Calculated properties

At the r2SCAN+rVV10 level, tetragonal Tl₂Ga₂SiSe₆ [I4/mcm] shows a formation energy of -0.64 eV per atom.

At the r2SCAN+rVV10 level, hexagonal CdHSF [P6₃mc] shows a formation energy of -1.09 eV per atom.

According to DFT (r2SCAN), orthorhombic Cs₂SrF₄ [Pbam] has a formation energy of -3.41 eV per atom.

At the r2SCAN+rVV10 level, SrTh13RuS13 [R3] shows a formation energy of -1.96 eV per atom.

According to DFT (PBEsol), sodalite-type tetracalcium trialuminate has a formation energy of -3.05 eV per atom.

According to r2SCAN+rVV10, trigonal CsHf₂P₃ [P3̄m1] has a formation energy of -1.11 eV per atom.

According to r2SCAN+rVV10, hexagonal Ba₂ZnSi₃ [P6/mmm] has a formation energy of -0.52 eV per atom.

According to r2SCANh, NiFeCrSnO6 [R3] has a formation energy of -1.91 eV per atom.

According to DFT (r2SCAN), rhombohedral HfNbC₂ [R3̄m] has a formation energy of -0.88 eV per atom.

According to r2SCAN+rVV10, Sc2Te3 [P21/m] has a formation energy of -1.40 eV per atom.

At the DFT (r2SCAN) level, hexagonal MnFe₆Ge₆ [P6/mmm] shows a formation energy of -0.04 eV per atom.

At the DFT (r2SCAN) level, NiIn2 [I4/mcm] shows a formation energy of -0.14 eV per atom.

According to r2SCAN+rVV10, tetragonal Ba₃Y₂O₅ [I4/mmm] has a formation energy of -3.08 eV per atom.

At the r2SCAN+rVV10 level, hexagonal In₁₉Se₁₈ [P6̄m2] shows a formation energy of -0.58 eV per atom.

At the HSEsol level, Mg31SnTe24S8 [Cmm2] shows a formation energy of -1.08 eV per atom.

At the DFT (r2SCAN) level, tetragonal Li₂ZnZrO₄ [I4̄m2] shows a formation energy of -2.58 eV per atom.

At the HSE06+D3 level, orthorhombic Ba₂Ca₂Cu₂Ga₂O₆SeS [Pmma] shows a formation energy of -2.15 eV per atom.

At the r2SCAN+rVV10 level, cubic SrPtSi [P2₁3] shows a formation energy of -1.07 eV per atom.

At the r2SCAN+rVV10 level, monoclinic GdSc₂₃SbTe₁₁S₂₄ [Pm] shows a formation energy of -1.90 eV per atom.

According to DFT (r2SCAN), hexagonal Y₃CuSiSe₇ [P6₃] has a formation energy of -1.53 eV per atom.

At the DFT (r2SCAN) level, Y2ScO4 [Cmc21] shows a formation energy of -3.59 eV per atom.

According to DFT (r2SCAN), monoclinic Mg₁₆Zr₇SbO₃₂ [P2/m] has a formation energy of -3.10 eV per atom.

According to r2SCAN+rVV10, orthorhombic Cs₃RbPtTe [Pmn2₁] has a formation energy of -0.66 eV per atom.

According to r2SCAN+U, BaNiO3 [R-3m] has a formation energy of -1.83 eV per atom.